Simulation summary

Within SCAN+rVV10, a neutral Al vacancy in YMn2Al2C (P4/mmm) (24-atom cell, from the pure elements) (remark: doubtful: it includes the strain energy of another functional's geometry) is found to have an E<sub>form</sub> of 2.05 eV.